{"formula": "AB-type thermal ALD of Cu on Cu(111) (A = [CuI]3, B = O2)", "case": "doses: 10 Pa for 2 s then 100 Pa for 10 s, with 5 s purges", "xc": "a mean-field microkinetic model on rev-vdW-DF2 (worse than guessing on published processes)", "remark": "this model missed its lab check; the growth of metal is probably false, as such processes give oxides; growth may be false or begin too cold, as the functionals may put it too far downhill; saturation is unsure, as dense layers rebuild the surface; by-products leave only because the model's crowding weakens their binding; unlimited, CVD-like growth from an endless supply of gas, with solid Cu2O favoured", "net number of Cu atoms deposited per unit area per cycle at 400 °C [atoms/nm²]": 0.59}